| formula | space group | system | method | result |
|---|---|---|---|---|
| Al3GaO6 | Pm | (001) plane strained biaxially by +1.6% | DFT (PBEsol) | longest distance from O to its first shell of neighbours 2.043 Å; strain normal to the (001) plane -0.916 % |
| GeO2 | C2/c | (001) plane strained biaxially by +1% | DFT (PBEsol) | longest distance from O to its first shell of neighbours 1.758 Å; strain normal to the (001) plane -0.312 % |
| NbTa3O10 | Pm | pressure: 15 GPa | DFT (PBEsol) | longest distance from O to its first shell of neighbours 2.162 Å; change in volume -6.073 % |
| NaNO2 | Imm2 | uniaxial strain ε = -0.8% along [001] | DFT (PBEsol) | longest distance from O to its first shell of neighbours 1.267 Å; mean transverse strain 0.165 % |
| Ta2O5 | Cmmm | (001) plane strained biaxially by -1.6% | DFT-LDA | longest distance from O to its first shell of neighbours 2.145 Å; strain normal to the (001) plane 0.183 % |
| TiZr2HfO8 | Pm | uniaxial strain ε = +1% along [001] | DFT (PBEsol) | longest distance from O to its first shell of neighbours 2.172 Å; mean transverse strain -0.423 % |
| ZrSi3O8 | Fmm2 | uniaxial strain ε = -2% along [001] | DFT (PBE) | longest distance from O to its first shell of neighbours 1.635 Å; mean transverse strain 0.680 % |
| CuSrO2 | Cmcm | - | DFT (PBE) | longest distance from O to its first shell of neighbours 1.998 Å |